Calculations on Ga$_{3}$AlN$_{3}$As (space group Pm) with HISS+SOC (remark: doubtful) yield a calculated direct band gap of 0.380 eV.
With DFT-r2SCAN, we obtain for ordered SrMgSi$_{0.5}$Ge$_{0.5}$ (space group P4mm) (remark: without LO-TO splitting) an ω$_{max}$(Γ) of 296 cm^-1.
With DFT-PBEsol, we obtain for Co$_{3}$CuAl$_{2}$ (space group P4mm) ((001) in-plane biaxial strain of -3%) a net magnetization of 0.40 Bohr magnetons per atom.
Calculations on OsTlOCl$_{4}$ (space group C2/m) ((100) in-plane biaxial strain of +1%) with rVV10 yield a calculated band gap of 0.00 eV.
Calculations on TiTa$_{2}$Nb$_{3}$ (space group P4/mmm) with DFT-HSE06 yield a wavenumber of the lowest-lying optical phonon at the Brillouin zone centre (negative if imaginary) of 47.12 cm^-1.
Calculations on NiCu$_{2}$Ag (space group P2/m) with DFT (LDA) yield a net magnetization of 0.00 Bohr magnetons per atom.
Calculations on Mn$_{2}$GeTe$_{4}$ (space group I$\bar{4}$2m) with TASK yield a directional harmonic mean hole mass ⟨1/m$_{h}$*⟩⁻¹ of 0.648 mₑ and a maximum atom-resolved spin moment of 4.269 μB.
With DFT (LDA), we obtain for CrNi$_{2}$ (space group P6$_{3}$/mmc) (keeping the CrRh$_{2}$ lattice) a net magnetization of 0.00 Bohr magnetons per atom.